Calculations on the reaction Si2H6* → 2 SiH3* on Rh(111) precovered with 1.3 hfac per nm² (1.57 nm² cell, hfac: hexafluoroacetylacetonate) with rev-vdW-DF2 (remark: this method missed its lab check on clean surfaces' barriers; the path may rise further; only an estimate, as no saddle converged; further bonds break past the saddle) yield a reverse E_a relative to isolated adsorbed products of 4.80 eV and an apparent activation barrier, referenced to the gas-phase reactant of -0.12 eV.
Calculations on the elementary step CoCl2* → CoCl* + Cl* over Co/Si-terminated CoSi(100) with 20.5 Co adatoms per nm² (A = 1.17 nm²) with RPBE//rev-vdW-DF2 yield a reverse E_a relative to isolated adsorbed products of 0.18 eV, an apparent activation barrier, referenced to the gas-phase reactant of -2.84 eV and an E_TS(covered) − E_TS(clean), both relative to the gas phase of -0.73 eV.
Calculations on the elementary step CH3OH* + Cl* ⟶ CH3O* + HCl* on Cl-precovered Mo(110) at 8.9 Cl per nm² (A = 1.12 nm²) with rev-vdW-DF2 (remark: this method missed its lab check on clean surfaces' barriers; the layer rearranges into a higher form than its reference, and a lower one may exist; the saddle has no imaginary mode on a rigid slab) yield a reverse E_a relative to isolated adsorbed products of 0.80 eV.
Calculations on the reaction HI* → H* + I* on Ru(0001) precovered with 2.5 acac per nm² (1.59 nm² cell, acac: acetylacetonate) with r2SCAN+rVV10//rev-vdW-DF2 (remark: the same calculation in rev-vdW-DF2 missed its lab check on clean surfaces' barriers; the layer rearranges into a higher form than its reference, and a lower one may exist; a lower path, on which other bonds change too, may exist; the saddle is mainly another motion than the bond's breaking) yield a reverse E_a relative to isolated adsorbed products of 2.98 eV.